At the transition-state theory on HSE06-D3(BJ)//r2SCAN+rVV10 level, bis(cyclopentadienyl)dimethylhafnium adsorbed on a full inhibitor layer of butylphosphonic acid (bound by BuPO3H2 + OH* → PC4H10O3* + H2O; 3.4 per nm²) on amorphous SiO2 with 4.1 OH per nm² (1.45 nm² cell, gas at 10 Pa) (remark: not checked against measurements; one patch of a glass that a learned potential made; the slab has a lower form; with estimated vibrations) shows a log10 θeq of the intact molecule at 250 °C, neglecting reactions of -7.6.

At the a collision-limit estimate on r2SCAN-D4//PBE0-D3(BJ) level, the gas-phase reaction GeMe2(OH)2 → GeMe2(OH) + OH (remark: not checked against measurements) shows a log10 k∞ (s⁻¹), upper bound, 200 °C of -29.2, a log10 k∞ (s⁻¹), upper bound, 300 °C of -20.9 and a log10 k∞ (s⁻¹), upper bound, 400 °C of -15.1.